r²SCAN run on orthorhombic PtHg3 [Cmmm] finished: net magnetization = 0.00 μB per atom
r²SCAN run on Cu2RuO4 [P41] finished: formation enthalpy = -0.86 eV atom⁻¹
r2SCAN+rVV10 run on triclinic LaBiSbO6 [P-1] finished: net magnetization = 0.00 μB per atom
r²SCAN run on tetragonal Lu2Ta5V3Fe20 [I-4m2] finished: net magnetization = 1.20 μB per atom
diffusion Monte Carlo on cohesion (with LDA's fixed nodes, against r2SCAN) run on SiSe2 [I-42d] finished: change in cohesive energy on going from DFT to diffusion QMC = 0.04 eV atom⁻¹
r2SCAN+rVV10 run on rhombohedral Mg2Al2C2S [R-3m] finished: net magnetization = 0.00 μB per atom
r2SCAN+rVV10 run on HgZnAs4 [P41] finished: compression modulus = 58 GPa
r2SCAN+rVV10 run on rhombohedral MgHgSeS [R3m] finished: computed E_g = 0.75 eV